## TiSi2 in Fddd, randomly placed interstitial H atoms, 11.9 per 100 lattice sites
GGA-PBEsol results
typical distance from H to the nearest H: 3.03 Å
typical distance from H to the nearest Ti: 1.83 Å
typical distance from H to the nearest Si: 1.79 Å
typical distance from Ti to the nearest Ti: 3.18 Å
typical distance from Ti to the nearest Si: 2.54 Å
typical distance from Si to the nearest Si: 2.50 Å

## TaN in P-6m2, random distribution of H on the N sublattice, defect-to-lattice-site ratio 5.9:100, corresponding to 12% of the nitrogen positions
GGA-PBEsol results
typical distance from H to the nearest H: 3.00 Å
typical distance from H to the nearest N: 2.62 Å
typical distance from H to the nearest Ta: 2.04 Å
typical distance from N to the nearest N: 2.87 Å
typical distance from N to the nearest Ta: 2.20 Å
typical distance from Ta to the nearest Ta: 2.87 Å

## ZrN in Fm-3m, randomly placed H atoms on N sites, 5.8 per 100 lattice sites, or 12% of the N sites
GGA-PBEsol results
typical distance from H to the nearest H: 3.24 Å
typical distance from H to the nearest N: 3.20 Å
typical distance from H to the nearest Zr: 2.26 Å
typical distance from N to the nearest N: 3.20 Å
typical distance from N to the nearest Zr: 2.25 Å
typical distance from Zr to the nearest Zr: 3.17 Å